Relaxed structures from a DFT study of interstitial Si at the C core of the 90° Shockley partial in SiC (F-43m)

They can include metastable forms and reference structures, such as a clean host or a free molecule. Learned potentials proposed many of the starting structures, and made any amorphous part.

The defect in the dipole's cell (C288Si289), relaxed in r2SCAN:
577
Lattice="15.0888 -15.1411 0.0158 16.9147 15.1411 -0.0209 0 0 12.3218" pbc="T T T"
C 8.436 -7.883 0.014
C 13.822 -7.882 0.008
C 19.136 -7.868 0.005
Si 15.609 -7.252 0.008
C 15.647 -5.363 0.01
C 20.924 -5.385 0.008
Si 22.694 -4.803 0.01
Si 6.602 -4.689 0.009
Si 12.09 -4.718 0.004
Si 17.434 -4.731 0.01
C 27.891 -2.996 0.022
C 22.744 -2.926 0.011
C 6.528 -2.8 0.005
C 12.195 -2.827 0.005
C 17.534 -2.844 0.015
Si 2.881 -2.191 0.007
Si 14.033 -2.202 0.009
Si 19.325 -2.21 0.017
C 2.622 -0.305 0.029
C 14.286 -0.32 0.011
C 19.526 -0.322 0.029
Si 16.08 0.319 0.007
Si 21.324 0.306 0.04
Si 27.601 0.32 0.01
Si 6.053 0.364 0.016
C 16.268 2.205 0.009
C 21.603 2.193 0.034
C 27.24 2.188 0.022
C 11.068 2.34 -0.004
Si 18.064 2.845 0.013
Si 12.822 2.887 0.004
C 18.148 4.735 0.008
C 23.518 4.708 0.03
C 12.869 4.751 0.006
Si 25.331 5.325 0.003
Si 14.631 5.363 0.004
Si 19.94 5.367 0.014
C 9.341 7.23 -0.006
C 14.644 7.238 0.001
C 19.964 7.262 0.003
Si 11.112 7.82 0.014
Si 16.404 7.882 -0.003
Si 21.752 7.899 0.005
C 11.097 9.672 0.029
C 16.371 9.769 -0.012
C 21.732 9.798 -0.007
Si 12.851 10.293 0.007
Si 18.133 10.411 -0.013
Si 10.911 0.496 0.143
Si 23.448 2.795 0.078
C 25.349 -0.261 1.177
Si 8.812 0.504 1.169
C 13.05 -12.932 1.539
Si 14.815 -12.291 1.546
C 14.737 -10.402 1.547
C 20.032 -10.362 1.531
Si 16.506 -9.768 1.548
C 11.128 -7.881 1.547
C 16.493 -7.881 1.548
C 21.78 -7.877 1.537
Si 12.93 -7.251 1.549
Si 23.553 -7.29 1.545
Si 18.264 -7.247 1.547
C 18.297 -5.365 1.549
C 23.552 -5.436 1.549
C 7.551 -5.291 1.546
Si 9.369 -4.658 1.508
Si 20.073 -4.747 1.55
C 9.412 -2.731 1.45
Si 27.012 -2.35 1.542
Si 11.339 -2.154 1.531
C 26.776 -0.468 1.496
C 22.178 -0.369 1.545
Si 30.205 0.314 1.511
C 3.261 2.233 1.532
C 13.644 2.21 1.547
C 8.446 2.318 1.468
Si 4.983 2.909 1.516
Si 10.198 2.941 1.528
C 15.496 4.726 1.545
C 26.233 4.683 1.544
C 10.22 4.789 1.539
Si 6.699 5.406 1.508
Si 11.992 5.365 1.545
Si 17.272 5.367 1.547
C 17.294 7.258 1.539
Si 13.761 7.846 1.545
Si 19.071 7.897 1.541
C 13.737 9.713 1.546
C 19.046 9.792 1.531
Si 15.476 10.385 1.529
Si 20.824 10.438 1.532
C 15.39 12.275 1.515
Si 17.125 12.93 1.517
C 16.91 14.822 1.513
Si 11.125 -9.796 1.552
Si 7.542 -7.223 1.557
C 12.968 -5.352 1.551
Si 25.303 -4.823 1.585
Si 14.774 -4.73 1.552
C 20.16 -2.861 1.55
C 25.27 -2.944 1.624
C 3.831 -2.807 1.551
C 14.876 -2.839 1.557
Si 21.943 -2.267 1.556
Si 16.689 -2.205 1.556
Si 5.615 -2.139 1.567
C 5.342 -0.253 1.612
C 11.753 -0.303 1.595
C 16.895 -0.318 1.561
Si 3.488 0.348 1.56
Si 13.496 0.321 1.569
Si 18.693 0.322 1.558
C 18.927 2.21 1.562
C 24.33 2.179 1.647
Si 15.419 2.842 1.551
Si 20.752 2.836 1.577
Si 26.251 2.751 1.564
C 20.829 4.734 1.563
Si 22.638 5.353 1.574
C 11.998 7.224 1.551
C 22.661 7.27 1.55
Si 23.885 0.317 2.06
C 9.09 -0.276 2.896
Si 8.603 -2.102 3.023
C 29.368 -0.334 3.036
Si 27.549 0.282 3.019
Si 7.577 2.951 3.016
C 7.581 4.806 3.043
C 15.718 -12.922 3.085
Si 17.468 -12.281 3.091
C 12.054 -10.41 3.087
C 17.397 -10.397 3.087
Si 13.838 -9.774 3.087
Si 19.152 -9.755 3.082
C 8.44 -7.869 3.097
C 13.827 -7.881 3.087
C 19.137 -7.882 3.085
Si 15.612 -7.252 3.088
Si 20.902 -7.266 3.081
Si 10.237 -7.223 3.085
C 15.651 -5.364 3.089
C 20.914 -5.408 3.088
C 10.259 -5.297 3.072
Si 22.682 -4.834 3.088
Si 12.083 -4.702 3.091
Si 17.437 -4.732 3.09
Si 6.654 -4.629 3.092
C 22.689 -3.004 3.092
C 27.883 -2.925 3.084
C 12.165 -2.806 3.102
C 17.54 -2.845 3.092
C 6.65 -2.663 3.091
Si 2.878 -2.192 3.085
Si 14.023 -2.194 3.101
Si 19.332 -2.22 3.092
C 2.638 -0.302 3.085
C 14.283 -0.313 3.128
C 19.533 -0.33 3.089
Si 0.842 0.327 3.067
Si 10.861 0.343 3.097
Si 16.083 0.322 3.114
Si 21.326 0.271 3.079
C 11.011 2.232 3.063
C 16.272 2.208 3.095
C 21.642 2.17 3.123
C 27.257 2.176 3.065
C 5.821 2.357 3.069
Si 12.787 2.844 3.081
Si 18.067 2.849 3.099
Si 29.042 2.835 3.058
C 12.849 4.721 3.083
C 18.151 4.741 3.09
C 23.535 4.717 3.136
Si 14.621 5.348 3.084
Si 25.346 5.349 3.089
Si 9.344 5.4 3.073
Si 19.945 5.375 3.097
C 14.641 7.225 3.081
C 9.343 7.255 3.078
C 19.974 7.277 3.084
Si 11.114 7.846 3.085
Si 16.402 7.877 3.078
Si 21.768 7.921 3.085
C 11.102 9.707 3.094
C 16.374 9.765 3.068
C 21.764 9.841 3.073
Si 12.849 10.34 3.079
Si 18.134 10.409 3.069
C 18.041 12.298 3.058
Si 14.498 12.91 3.051
Si 24.365 -2.312 3.217
Si 6.017 0.507 3.215
Si 23.511 2.805 3.194
C 23.794 -0.483 3.815
Si 8.106 0.514 4.252
C 22.291 -0.487 4.478
C 26.783 -0.382 4.51
C 13.051 -12.933 4.62
Si 14.817 -12.292 4.627
C 14.739 -10.403 4.628
C 20.031 -10.357 4.632
Si 11.152 -9.769 4.628
Si 16.508 -9.768 4.628
C 11.143 -7.864 4.623
C 16.494 -7.882 4.628
C 21.783 -7.873 4.622
Si 23.554 -7.278 4.635
Si 7.541 -7.218 4.636
Si 12.939 -7.243 4.627
Si 18.265 -7.249 4.626
C 18.296 -5.37 4.63
C 23.556 -5.421 4.639
C 7.55 -5.291 4.632
C 12.977 -5.349 4.625
Si 20.071 -4.76 4.629
Si 25.317 -4.824 4.649
Si 9.366 -4.658 4.624
Si 14.782 -4.728 4.63
C 20.146 -2.886 4.634
C 3.815 -2.824 4.621
C 14.892 -2.841 4.633
C 9.404 -2.732 4.622
Si 21.917 -2.321 4.627
Si 26.992 -2.28 4.599
Si 16.706 -2.203 4.635
Si 5.582 -2.139 4.628
C 16.94 -0.318 4.643
Si 3.427 0.341 4.646
Si 18.745 0.32 4.64
Si 30.215 0.314 4.578
C 3.255 2.234 4.622
C 13.629 2.212 4.627
C 18.939 2.211 4.638
C 8.436 2.324 4.551
Si 15.413 2.84 4.629
Si 20.764 2.829 4.646
Si 26.349 2.827 4.63
Si 4.979 2.915 4.621
Si 10.192 2.9 4.6
C 15.493 4.724 4.624
C 20.832 4.733 4.637
C 26.281 4.73 4.619
C 10.216 4.766 4.609
Si 6.701 5.406 4.595
Si 11.986 5.361 4.619
Si 17.269 5.367 4.626
C 11.995 7.226 4.619
C 17.293 7.256 4.619
C 22.659 7.279 4.631
Si 13.759 7.849 4.615
Si 19.069 7.895 4.62
C 13.738 9.721 4.607
C 19.043 9.787 4.61
Si 15.48 10.387 4.605
Si 20.819 10.432 4.611
C 15.398 12.277 4.591
Si 17.133 12.932 4.597
C 16.931 14.826 4.589
C 25.302 -2.969 4.676
Si 11.296 -2.155 4.657
C 5.169 -0.277 4.682
C 11.569 -0.272 4.702
Si 13.427 0.334 4.66
C 24.568 2.167 4.728
Si 22.637 5.365 4.653
Si 25.039 0.275 4.921
C 7.827 -0.281 5.961
Si 27.614 0.263 6.027
C 27.883 -2.941 6.127
Si 8.322 -2.134 6.095
C 19.65 -0.329 6.144
C 29.4 -0.342 6.112
Si 21.534 0.272 6.12
C 5.873 2.261 6.146
Si 29.051 2.836 6.15
Si 7.587 2.937 6.104
C 7.579 4.794 6.13
Si 9.345 5.387 6.148
C 16.377 9.768 6.147
Si 12.85 10.331 6.137
Si 18.137 10.411 6.149
C 18.046 12.3 6.142
Si 14.499 12.898 6.124
C 15.713 -12.922 6.172
Si 17.462 -12.279 6.174
C 12.057 -10.408 6.17
C 17.397 -10.391 6.17
Si 13.84 -9.772 6.171
Si 19.151 -9.736 6.165
C 8.441 -7.867 6.175
C 13.828 -7.878 6.169
C 19.143 -7.862 6.167
Si 10.242 -7.232 6.164
Si 15.614 -7.249 6.17
Si 20.913 -7.245 6.164
C 15.653 -5.36 6.172
C 20.94 -5.371 6.171
C 10.275 -5.322 6.152
Si 22.716 -4.775 6.183
Si 6.602 -4.686 6.172
Si 12.094 -4.713 6.165
Si 17.443 -4.728 6.171
C 22.78 -2.887 6.189
C 6.528 -2.797 6.167
C 12.198 -2.823 6.166
C 17.552 -2.84 6.175
Si 2.886 -2.19 6.171
Si 14.037 -2.199 6.172
Si 19.355 -2.213 6.173
C 2.631 -0.303 6.196
C 14.292 -0.317 6.174
Si 0.832 0.326 6.169
Si 16.09 0.321 6.17
Si 6.053 0.366 6.179
C 16.27 2.208 6.169
C 21.687 2.173 6.159
C 27.276 2.162 6.15
C 11.066 2.341 6.156
Si 18.067 2.847 6.17
Si 23.544 2.777 6.214
Si 12.82 2.889 6.163
C 18.147 4.737 6.167
C 23.543 4.703 6.182
C 12.869 4.751 6.16
Si 25.347 5.35 6.159
Si 14.631 5.363 6.161
Si 19.94 5.368 6.17
C 9.344 7.244 6.156
C 14.647 7.234 6.153
C 19.964 7.265 6.163
Si 11.115 7.835 6.159
Si 16.406 7.882 6.156
Si 21.751 7.905 6.165
C 11.103 9.692 6.165
C 21.732 9.803 6.155
Si 24.562 -2.328 6.272
Si 10.91 0.497 6.305
C 25.14 -0.51 6.647
Si 8.811 0.504 7.331
C 26.647 -0.526 7.367
C 9.412 -2.73 7.612
C 8.444 2.317 7.629
C 13.051 -12.936 7.707
Si 14.815 -12.292 7.712
C 14.738 -10.402 7.711
C 20.032 -10.361 7.694
Si 11.13 -9.795 7.709
Si 16.508 -9.766 7.71
C 11.131 -7.88 7.707
C 16.496 -7.879 7.709
C 21.78 -7.874 7.702
Si 23.55 -7.288 7.713
Si 7.542 -7.222 7.718
Si 12.932 -7.25 7.71
Si 18.269 -7.241 7.708
C 12.971 -5.35 7.711
C 18.306 -5.358 7.711
C 23.553 -5.434 7.722
C 7.551 -5.29 7.708
Si 25.322 -4.877 7.74
Si 9.369 -4.657 7.67
Si 14.778 -4.728 7.712
Si 20.084 -4.735 7.713
C 3.831 -2.807 7.716
C 14.885 -2.836 7.716
C 20.183 -2.849 7.717
Si 27.01 -2.364 7.667
Si 11.34 -2.153 7.692
Si 16.704 -2.202 7.712
Si 21.97 -2.238 7.732
Si 5.615 -2.139 7.73
C 22.262 -0.35 7.734
C 16.936 -0.316 7.704
Si 3.489 0.349 7.727
Si 13.497 0.323 7.727
Si 18.762 0.318 7.688
Si 30.189 0.31 7.667
C 3.262 2.234 7.696
C 13.643 2.212 7.706
C 18.946 2.207 7.701
Si 15.419 2.844 7.709
Si 20.772 2.824 7.701
Si 26.266 2.756 7.688
Si 4.983 2.91 7.679
Si 10.197 2.94 7.687
C 15.494 4.728 7.704
C 20.834 4.727 7.705
C 26.24 4.686 7.69
C 10.219 4.786 7.697
Si 6.698 5.407 7.671
Si 11.992 5.361 7.697
Si 17.271 5.367 7.706
Si 22.639 5.356 7.715
C 12 7.215 7.695
C 17.292 7.258 7.7
C 22.661 7.272 7.703
Si 13.76 7.841 7.688
Si 19.07 7.897 7.701
C 13.739 9.707 7.673
C 19.045 9.792 7.694
Si 15.476 10.383 7.683
Si 20.824 10.439 7.694
C 15.391 12.271 7.669
Si 17.123 12.929 7.678
C 16.9 14.821 7.678
C 25.321 -3.05 7.782
C 5.342 -0.252 7.776
C 11.754 -0.303 7.755
C 24.388 2.136 7.792
Si 24.1 0.238 7.93
Si 27.429 0.294 8.96
C 9.09 -0.278 9.057
C 12.043 -10.419 9.249
C 17.396 -10.396 9.249
Si 13.83 -9.779 9.25
Si 19.152 -9.752 9.244
C 13.823 -7.885 9.249
C 19.139 -7.876 9.247
Si 15.61 -7.253 9.249
Si 20.904 -7.257 9.245
Si 10.233 -7.231 9.244
C 15.652 -5.363 9.25
C 10.258 -5.302 9.233
C 27.901 -3 9.195
Si 2.873 -2.194 9.248
Si 8.602 -2.103 9.184
C 29.282 -0.35 9.164
C 2.628 -0.303 9.248
C 19.559 -0.321 9.243
Si 0.828 0.325 9.231
Si 21.359 0.308 9.247
C 11.011 2.231 9.223
C 16.277 2.208 9.247
C 27.229 2.177 9.194
C 5.82 2.353 9.231
Si 12.787 2.844 9.24
Si 18.074 2.843 9.245
Si 29.022 2.826 9.217
Si 7.576 2.945 9.177
C 12.847 4.721 9.242
C 18.153 4.737 9.245
C 7.577 4.798 9.204
Si 14.619 5.349 9.243
Si 25.336 5.328 9.241
Si 9.341 5.387 9.232
Si 19.948 5.369 9.246
C 9.34 7.235 9.237
C 14.635 7.227 9.237
C 19.974 7.273 9.24
Si 11.118 7.802 9.239
Si 16.399 7.876 9.238
Si 21.768 7.918 9.242
C 11.113 9.637 9.243
C 16.367 9.764 9.229
C 21.764 9.838 9.234
Si 12.855 10.285 9.211
Si 18.129 10.408 9.23
C 18.033 12.297 9.221
Si 14.48 12.893 9.199
C 15.714 -12.924 9.25
Si 17.465 -12.281 9.254
C 8.438 -7.882 9.256
C 20.923 -5.387 9.253
Si 22.691 -4.804 9.263
Si 12.082 -4.705 9.25
Si 17.44 -4.728 9.25
Si 6.654 -4.632 9.254
C 22.736 -2.936 9.274
C 12.166 -2.808 9.261
C 17.547 -2.841 9.252
C 6.65 -2.665 9.253
Si 24.496 -2.396 9.322
Si 14.026 -2.194 9.258
Si 19.341 -2.208 9.252
C 14.292 -0.312 9.28
Si 10.861 0.342 9.256
Si 16.097 0.321 9.258
C 21.621 2.196 9.262
Si 23.467 2.812 9.298
C 23.521 4.716 9.266
Si 6.017 0.504 9.377
C 24.664 -0.546 9.502
Si 8.106 0.511 10.413
Si 26.229 -0.487 10.685
Si 30.147 0.309 10.725
C 8.436 2.319 10.712
C 16.889 14.825 10.741
C 13.025 -12.937 10.78
Si 14.802 -12.299 10.787
C 14.731 -10.408 10.79
C 20.025 -10.364 10.793
Si 11.121 -9.805 10.788
Si 16.503 -9.77 10.789
C 11.126 -7.888 10.784
C 16.491 -7.883 10.789
C 21.77 -7.891 10.782
Si 12.928 -7.256 10.787
Si 23.538 -7.311 10.792
Si 7.54 -7.228 10.796
Si 18.263 -7.246 10.787
C 23.532 -5.47 10.797
C 12.97 -5.358 10.786
C 18.297 -5.363 10.791
C 7.55 -5.297 10.793
Si 25.306 -4.949 10.801
Si 9.366 -4.662 10.785
Si 14.777 -4.733 10.789
Si 20.071 -4.741 10.792
C 25.294 -3.158 10.808
C 20.154 -2.857 10.799
C 3.812 -2.827 10.782
C 14.886 -2.844 10.792
C 9.404 -2.735 10.782
Si 27.027 -2.548 10.764
Si 11.296 -2.157 10.816
Si 16.699 -2.205 10.792
Si 21.928 -2.248 10.804
Si 5.579 -2.141 10.789
C 22.084 -0.352 10.825
C 5.166 -0.28 10.842
C 16.928 -0.32 10.795
Si 3.423 0.338 10.806
Si 13.431 0.333 10.815
Si 18.724 0.32 10.793
C 3.253 2.231 10.783
C 13.632 2.213 10.786
C 18.928 2.209 10.794
Si 26.247 2.712 10.786
Si 15.417 2.839 10.786
Si 20.742 2.839 10.803
Si 4.976 2.91 10.782
Si 10.192 2.894 10.762
C 15.493 4.725 10.784
C 20.825 4.736 10.795
C 26.231 4.659 10.779
C 10.215 4.758 10.77
Si 6.694 5.394 10.755
Si 11.986 5.351 10.785
Si 17.271 5.363 10.785
Si 22.631 5.36 10.804
C 11.993 7.211 10.789
C 17.291 7.253 10.779
C 22.658 7.273 10.787
Si 13.756 7.84 10.78
Si 19.069 7.891 10.78
C 13.73 9.709 10.773
C 19.04 9.783 10.771
Si 15.47 10.384 10.767
Si 20.817 10.428 10.772
C 15.379 12.278 10.753
Si 17.117 12.932 10.757
C 11.571 -0.273 10.86
Si 23.846 0.25 10.914
C 24.327 2.128 10.856
C 7.827 -0.283 12.122
C 24.914 -0.595 12.161
C 15.707 -12.925 12.328
Si 17.457 -12.282 12.332
C 12.045 -10.408 12.33
C 17.393 -10.395 12.33
Si 13.832 -9.775 12.33
Si 19.146 -9.741 12.325
Si 20.904 -7.256 12.323
Si 10.235 -7.243 12.325
C 10.271 -5.329 12.312
Si 24.519 -2.428 12.315
Si 8.322 -2.136 12.255
C 29.373 -0.344 12.286
Si 0.819 0.323 12.319
C 5.872 2.258 12.306
Si 29.029 2.843 12.312
Si 7.586 2.933 12.265
C 7.576 4.787 12.29
Si 9.343 5.378 12.309
C 18.039 12.3 12.3
Si 14.485 12.894 12.296
